r2SCAN meta-GGA gives Pb2(CO3)Cl2 [P4/mbm] an rms displacement of Pb along c at 298 K of 0.122 angstrom, an rms thermal displacement of Pb atoms normal to the c axis at 298 K of 0.154 angstrom, an rms displacement of C along c at 298 K of 0.100 angstrom, an rms thermal displacement of C atoms normal to the c axis at 298 K of 0.108 angstrom, an rms displacement of O along c at 298 K of 0.112 angstrom and an rms thermal displacement of O atoms normal to the c axis at 298 K of 0.138 angstrom.